formula & system & theory & remark & Et − Ev (0/-1), In0.5Ga0.5As [eV] & Et − Ev (0/-2), In0.5Ga0.5As [eV] & Et − Ev (-1/-2), In0.5Ga0.5As [eV] \\
\hline
As dangling bond (backed by two Ga and one In) with added OH near the interface of Al2O3 on In0.5Ga0.5As(110) & 1.0 Å deep in In0.5Ga0.5As from interface 2, the bottom (110) face of In0.5Ga0.5As in contact with Al2O3 & TASK & one site in one model; one charge is only metastable; a lower structure may be missing; the passivant also bonds to other atoms; the same calculation in HSE06 missed its lab check & 1.31 & 1.28 & 1.25 \\